First-principles data

HfPdCuIn (F-43m) (+4.5% biaxial strain in the (110) plane) was studied in HSE03, where its theoretical band-gap energy equals 0.00 eV.
Sn$_{2}$Pt$_{2}$Rh (P$\bar{3}$m1, no. 164) (cell parameters taken from RhPt$_{2}$Ga$_{2}$) was studied in r2SCAN, where its mean nearest-neighbour distance equals 2.517 angstrom and its avg. NN distance at the Sn site (8 neighbors) equals 2.559 angstrom.
Within PET-OMAD-S (machine-learned potential), Cu2ZnSnSe2S2 (P-421m) (2 + 2 superlattice) is found to have a directionally averaged lattice thermal conductivity κ$_{L}$ at room temperature of 6.660 W/mK, a κ$_{L}$ perpendicular to c at room temperature of 7.230 W/mK, a lattice thermal conductivity in the c direction at room temperature of 5.519 W/mK and a lattice thermal conductivity (κ$_{xx}$ + κ$_{yy}$ + κ$_{zz}$)/3 at room temperature with one isotope per element of 6.759 W/mK.
Ag$_{3}$Au (I4/mmm, no. 139) ((001) in-plane biaxial strain of -3%, no out-of-plane cell relaxation) was studied in LDA, where its N(E) within ~0.2 eV of E$_{F}$ equals 0.255 states/eV per atom and its average Fermi velocity equals 13.02 10⁵ m/s.
Within PBEsol, Ga$_{2}$CoNb (P4/mmm, no. 123) (uniaxially strained by -3% along [100]) is found to have a volume of 13.6 Å³ per atom.
InTi$_{3}$ (I4/mmm, no. 139) (uniaxially strained by +1% along [001]) was studied in MACE-MPA-0 (machine-learned potential), where its strain energy per atom equals 0.525 meV/atom and its applied uniaxial stress (σ > 0 for tension) equals 0.948 GPa.
CaMo2O4 (I41/amd) (+1.2% uniaxial strain along [100]) was studied in SOGGA11, where its highest spin magnetic moment among all atomic sites equals 1.226 μB, its strain energy per atom equals 1.272 meV/atom and its applied uniaxial stress (σ > 0 for tension) equals 3.554 GPa.
MoBa$_{3}$O$_{6}$ (C2/m, no. 12) (biaxially strained by +0.75% in the (001) plane) was studied in HSE06, where its theoretical band-gap energy equals 3.38 eV.
Within PBEsol, Ni2AuSn (Cmcm) is found to have a bulk modulus of 171 GPa.
PdV$_{5}$ (Cmmm, no. 65) (cell parameters taken from Nb$_{5}$Pd) was studied in PBEsol, where its magnetic moment equals 0.16 μB/atom.
Pb$_{2}$Sc$_{3}$ (R$\bar{3}$m, no. 166) was studied in PBEsol, where its single-crystal elastic constant C33 equals 92.44 GPa, its single-crystal elastic constant C44 equals 33.69 GPa, its ν$_{VRH}$ equals 0.294, its aggregate compressional wave velocity V$_{P}$ equals 3.567 km/s, its transverse elastic wave velocity in the polycrystal equals 1.926 km/s and its Debye temperature Θ$_{D}$ from the average sound velocity equals 216.4 K.
PtLa$_{2}$Ba (R3m, no. 160) was studied in PBEsol, where its ΔE$_{f}$ equals -0.50 eV atom⁻¹.